Calculated properties

Crystal  System  Method  Remark  Stable charge with the Fermi level at the VBM of Si0.75Ge0.25 [e]  Stable charge with the Fermi level at the CBM of Si0.75Ge0.25 [e]
C on Si's site with added H near the interface of pseudomorphic Si0.75Ge0.25 on Si(001)  3.4 Å into the Si from interface 1  TASK  one site in one model; shallow levels aren't counted  0.00  -1